| Crystal | System | Method | Remark | Log10 of the rate of crossing the barrier in s⁻¹ (from the gas at 1 Torr, per free site, 25 °C) | Log10 of the rate of crossing the barrier in s⁻¹ (from the gas at 1 Torr, per free site, 250 °C) | Log10 of the rate of crossing the barrier in s⁻¹ (from the gas at 1 Torr, per free site, 600 °C) | Log10 of the rate constant of crossing the barrier in s⁻¹ (from the adsorbed state, 25 °C) | Log10 of the rate constant of crossing the barrier in s⁻¹ (from the adsorbed state, 250 °C) | Log10 of the rate constant of crossing the barrier in s⁻¹ (from the adsorbed state, 600 °C) |
|---|---|---|---|---|---|---|---|---|---|
| hydroxylated α-quartz SiO2(0001) (9.7 geminal silanols/nm²) | etch step (*O)Si(OH)3 + H2O(g) → *OH + Si(OH)4(g) (H2O breaking the last Si-O back bond; once the site has reacted with 1 H2O), 1.44 nm² surface cell | transition-state theory on r²SCAN+rVV10 | this method missed its lab check on barriers; a higher saddle may lie on the way; the products lie above the transition state | -11.7 | -6.2 | -3.1 | -11.2 | -1.2 | 4.1 |